Simulation summary

We ran rev-vdW-DF2 on N2O on the 0.25 ML hcp-O (2×2) precovered Ru(0001) surface (intact molecule, surface coverage 0.99 nm^-2) (remark: at best metastable, as a reacted form is lower in r2SCAN+rVV10) and found that its shortest N-Ru bond length between adsorbate and surface is 2.03 Å.